transition-state theory on optB88-vdW//r2SCAN+rVV10 predicts that MoCl5 adsorbed on a full inhibitor layer of tris(dimethylamino)(methyl)silane (bound by SiMe(NMe2)3 + H* → SiC5H15N2* + C2H7N; 1.4 per nm²), less one molecule per cell, on amorphous SiO2 with 4.1 OH per nm² (1.45 nm² cell, gas at 10 Pa) (remark: not checked against measurements; one patch of a glass that a learned potential made; the slab has a lower form; with estimated vibrations) has a base-10 logarithm of the equilibrium fractional coverage of the intact adsorbate at 400 °C, without reactions of -3.6.
transition-state theory on rev-vdW-DF2//r2SCAN+rVV10 gives bis(ethylcyclopentadienyl)ruthenium adsorbed on a full inhibitor layer of butylamine (bound by BuNH2 → C4H11N*; 1.7 per nm²), less one molecule per cell, on a-Si3N4 slab terminated by NH2 (4.3 nm⁻²) and NH (4.3 nm⁻²) (1.16 nm² supercell, gas pressure 10 Pa) (remark: not checked against measurements; one patch of a glass that a learned potential made; the slab has a lower form; with estimated vibrations) a base-10 logarithm of the equilibrium fractional coverage of the intact adsorbate at 250 °C, without reactions of -6.2.